Calculated properties

crystal  space group  case  theory  remark  result
VRuIrGa  F-43m  -  MACE-MPA-0 (machine-learned potential)  -  Hill shear modulus 78.39 GPa; E_Hill 212.3 GPa; elastic constant C11 287.1 GPa; elastic constant C12 220.8 GPa; elastic constant C44 137.8 GPa; Poisson's ratio νH in the Hill approximation 0.354
NbZn₂Al  No. 123  neutral Al(Zn), 32-site supercell, all Δμ = 0 relative to the elemental phases  r²SCAN  -  defect formation enthalpy ΔHf -0.20 eV
Cu₂HgSiS₄  No. 121  -  PBEsol  -  elastic constant C33 104.9 GPa; elastic constant C44 39.40 GPa; highest Γ-point phonon frequency of the simulation cell 500.0 cm^-1; Poisson's ratio νH in the Hill approximation 0.340; longitudinal sound speed in the polycrystalline material 4.837 km/s; speed of sound (shear waves, polycrystal) 2.379 km/s
Ba₂Pd₃AuSn₄  No. 115  neutral Au(Pd) (4-fold site), periodic cell with 30 atoms  r2SCAN+D3(BJ)  -  density of states N(E) averaged over approximately EF ± 0.4 eV 0.482 states/eV per atom
FrLiZnPo2  I-4m2  Bi substituting for Po, 1 in 10  PBEsol  -  total spin moment per cell 1 μ_B; maximum spin magnetic moment on a single atom 0.249 μ_B
Mg₆IrZn  No. 139  Pt(Ir), with 11.1% platinum  optB88-vdW  -  density of states N(E) averaged over approximately EF ± 0.4 eV 0.317 states/eV per atom
AgFeO₂ (silver ferrite)  -  thin (001)-oriented layer, approximately 10 Å thick, indexed in the ordered unit cell, with Na on the outermost Ag sites  HISS  doubtful: the run may have ended in a false, metastable or unconverged electronic or spin state  maximum spin magnetic moment on a single atom 2.595 μ_B
Mn₄IrPt₃Sn₄  No. 215  -  r²SCAN  -  net magnetic moment μ 1.31 μ_B/atom
Ti₃Ru₄Al  No. 69  -  PBEsol+DMFT  -  largest screened d-shell local moment in the paramagnetic phase 0.039 μ_B; largest instantaneous d-shell moment m_inst 1.544 μ_B; m*/m_band 1.098
La₄Ir₄ZnPd₃  No. 10  -  r²SCAN  -  ρ 12.27 g/cm^3; ⟨dNN⟩ 2.798 Å; a 5.337 Å; b-axis length 5.593 Å; lattice parameter c 7.761 Å; conventional unit-cell parameter β 93.03 degrees
Mg₂Hg₄Se₃Te₃  No. 1  neutral V(Mg) (next to 3 Se and 1 Te), 36-site supercell, all Δμ = 0 relative to the elemental phases  r²SCAN  -  defect formation enthalpy ΔHf 4.08 eV
Ca2Ag4ZnGa3  C222  Ge substituting for Ga (4-fold site), 1 in 9  PBEsol  -  density of states N(E) averaged over approximately EF ± 0.4 eV 0.457 states/eV per atom
Hf₅TiN₆  No. 155  Zr(Hf) (site 1 of 2), substituted fraction x = 1/20  HSE06  -  density of states N(E) averaged over approximately EF ± 0.4 eV 0.217 states/eV per atom
CaLaAuSn  F-43m  neutral Ca-on-Sn antisite, 32-atom cell  HSE06  -  calculated energy of the lowest unoccupied state relative to the highest occupied state 0.000 eV
TiNb₄TaC₆  No. 1  S(C) (next to 3 Nb, 1 Ta and 2 Ti), substituted fraction x = 1/18  r2SCAN+SOC  -  density of states N(E) averaged over approximately EF ± 0.4 eV 0.325 states/eV per atom
Co2Ni8Zn  C2/m  -  PBEsol  -  a 12.59 Å; b-axis length 3.479 Å; lattice parameter c 5.497 Å; ρ 9.320 g/cm^3; ⟨dNN⟩ 2.431 Å; conventional unit-cell parameter β 104.9 degrees